Simulation summary

Within r²SCAN, B27-titanium monoboride is found to have a theoretical band gap of 0.00 eV. Experimentally, it has a band gap of 0 eV (a metal, no gap).
α-As2Te3 [C2/m] was studied in G0W0 with spin-orbit coupling, where its theoretical band gap equals 0.61 eV. As measured, it has a band gap of 1.0 eV (monoclinic, 0 K).
Within r²SCAN, Ge5OSe4 [P-3] is found to have a theoretical band gap of 0.43 eV.
Within r²SCAN, TaV3Al12 [P42/mnm] is found to have a theoretical band gap of 0.00 eV.
YBiIrO5 [P-1] was studied in HSE06+D3, where its theoretical band gap equals 0.98 eV.
Within r²SCAN, GeNb2O5 [P-1] is found to have a theoretical band gap of 0.36 eV.
Ag2Cu2FeGa3Se8 [P-4m2] was studied in HSE06, where its theoretical band gap equals 1.09 eV.
Within HSE06, Sr3Sc2O6 [Cmcm] is found to have a theoretical band gap of 4.04 eV.